formula  symmetry  case  functional  result
stannite InZn2CuS4  I-42m  Co substitutional on In  the study of a defect (r2SCAN, against HSE06's band edges)  defect formation energy for a midgap Fermi level, minimized over the allowed atomic chemical potentials 0.29 eV
tantalum dinitride  Pcca  -  r²SCAN  volume per atom 9.9 Å3/atom